Computed values

With r2SCAN (Freysoldt), we obtain for three-coordinate fluorine with a neighboring scandium atom in HfO2 at a relative chemical potential Δμ(O) of −2.8 eV (remark: Fermi level 2 eV below the conduction edge) a formation energy of -0.829 eV.